Calculated properties

Calculations on Zr substituting for Cu in CuBS2 in I-42d (1 in 10) with GGA-PBEsol (remark: doubtful: the moment doesn't fit the electron count, so bands are partly filled on this k-mesh) yield a net spin moment of the cell of 2.359 μB and a largest spin moment on one atom of 0.811 μB.

With GGA-PBEsol, we obtain for the point defect Bi$_{S}$ (site 1 of 3) in wurtz-stannite Ag$_2$CdSiS$_4$ (1-in-16 replacement) (remark: doubtful: the moment doesn't fit the electron count, so bands are partly filled on this k-mesh) a net spin moment of the cell of 0.842 μB and a largest spin moment on one atom of 0.183 μB.